crystal  space group  case  method  result
Zr2NbSi2  P4/mbm  spin-orbit: if heavy  DFT (r2SCAN)  phonon-limited resistivity at 300 K along the best direction 13.88 μΩ cm; ratio of the highest to the lowest resistivity by direction 1.14; phonon-limited resistivity at 77 K by Ziman's formula in r2SCAN, with any correction for spin-orbit coupling 1.55 μΩ cm; rise of the phonon-limited resistivity with temperature at 300 K in r2SCAN, with any correction for spin-orbit coupling 0.390 % per K; Drude lifetime of the electrons at 300 K in r2SCAN, with any correction for spin-orbit coupling 25.3 fs; plasma energy in r2SCAN, with any correction for spin-orbit coupling 3.66 eV
Nb4V2Si5  Ibam  -  DFT (r2SCAN)  phonon-limited resistivity at 300 K along the best direction 58.39 μΩ cm
Nb2Rh5  Cmmm  spin-orbit: if heavy  DFT (r2SCAN)  phonon-limited resistivity at 300 K along the best direction 14.25 μΩ cm; ratio of the highest to the lowest resistivity by direction 3.56; phonon-limited resistivity at 77 K by Ziman's formula in r2SCAN, with any correction for spin-orbit coupling 2.73 μΩ cm; rise of the phonon-limited resistivity with temperature at 300 K in r2SCAN, with any correction for spin-orbit coupling 0.369 % per K; Drude lifetime of the electrons at 300 K in r2SCAN, with any correction for spin-orbit coupling 13.8 fs; plasma energy in r2SCAN, with any correction for spin-orbit coupling 4.16 eV
TiP-type zirconium monoarsenide  -  -  DFT (r2SCAN)  phonon-limited resistivity at 300 K along the best direction 32.29 μΩ cm
Zr4N5  I4/m  -  DFT (PBEsol)  phonon-limited resistivity at 300 K along the best direction 47.27 μΩ cm; ratio of the highest to the lowest resistivity by direction 1.35; phonon-limited resistivity at 77 K by Ziman's formula 6.44 μΩ cm; rise of the phonon-limited resistivity with temperature at 300 K 0.425 % per K; Drude lifetime of the electrons at 300 K 6.8 fs; plasma energy in PBEsol 3.55 eV
Nd2MgGe2  P4/mbm  -  DFT (r2SCAN)  phonon-limited resistivity at 300 K along the best direction 43.77 μΩ cm
Ti4CuGa3Ge2  P2/m  spin-orbit: if heavy  DFT (r2SCAN)  phonon-limited resistivity at 300 K along the best direction 30.00 μΩ cm; ratio of the highest to the lowest resistivity by direction 1.72; phonon-limited resistivity at 77 K by Ziman's formula in r2SCAN, with any correction for spin-orbit coupling 5.36 μΩ cm; rise of the phonon-limited resistivity with temperature at 300 K in r2SCAN, with any correction for spin-orbit coupling 0.372 % per K; Drude lifetime of the electrons at 300 K in r2SCAN, with any correction for spin-orbit coupling 10.6 fs; plasma energy in r2SCAN, with any correction for spin-orbit coupling 3.45 eV
ScNi4As2  P42/mnm  -  DFT (r2SCAN)  phonon-limited resistivity at 300 K along the best direction 21.65 μΩ cm